When the thermal ALD cycle TaF5 → purge → SiH3CH3 → purge for TaSi2 on the Si-terminated (10-12) surface of TaSi2 (doses: 10 Pa for 2 s then 100 Pa for 10 s, with 5 s purges) is calculated with a mean-field microkinetic model on RPBE//rev-vdW-DF2 (worse than guessing on published processes) (remark: this model missed its lab check; some by-products' volatility is assumed; saturation is unsure, as dense layers rebuild the surface; no growth of TaSi2, with solid TaC favoured; that may be false, as this functional puts deposition too far uphill), the net Si GPC at 100 °C is 0.00 atoms/nm² and the net Ta GPC at 100 °C is 0.00 atoms/nm². When thermal ABC-type ALD of WSi2 (A = W(C6H6)2, B = SiH4, C = H2) on Si-terminated tetragonal WSi2(112) (doses: 10 Pa for 2 s then 100 Pa for 10 s then 100 Pa for 10 s, with 5 s purges) is calculated with a mean-field microkinetic model on r²SCAN+rVV10//rev-vdW-DF2 (worse than guessing on published processes) (remark: this model missed its lab check; the model has no sink for the precursor's carbon, so any that stays limits growth; saturation is unsure, as dense layers rebuild the surface; no growth of WSi2, with solid SiC favoured; that may be false, as this functional puts deposition too far uphill; not yet steady; the lack of growth may be false, as a ligand can't leave in the model), the net Si GPC at 200 °C is 0.00 atoms/nm² and the net W GPC at 200 °C is 0.00 atoms/nm². We ran a mean-field microkinetic model on optB88-vdW//rev-vdW-DF2 (worse than guessing on published processes) on thermal TiSi2 ALD with TiF4 as the precursor followed by Si2Cl6 and then H2 as co-reactants on the Si-terminated (111) face of C54 TiSi2 (doses: 10 Pa for 2 s then 100 Pa for 10 s then 100 Pa for 10 s, with 5 s purges) (remark: this model missed its lab check; some by-products' volatility is assumed; saturation is unsure, as dense layers rebuild the surface; no growth of TiSi2; that may be false, as this functional puts deposition too far uphill) and found that its net Si GPC at 200 °C is 0.00 atoms/nm² and its net Ti GPC at 200 °C is 0.00 atoms/nm².